Simulation summary

* a-InGaZnO₄ at a low density of 5.24 g/cm³, H atom (neighbours Zn at 1.64 Å (which has 3 O), Zn at 1.80 Å (3 O); nearest O at 2.69 and 2.81 Å) at interstitial H (charge -1; as H on metal; nearest metals Zn at 1.6 Å, Zn at 1.8 Å, Zn at 3.3 Å, Ga at 3.4 Å and Ga at 3.7 Å): LAK on r²SCAN geometries (remark: such values missed their lab check, which had only other elements; a learned potential made the glass; usually not the lowest form at this charge; the sign means little, as η is near 1) C_Q(²H) 0.041 MHz, quadrupolar asymmetry parameter ηQ 0.91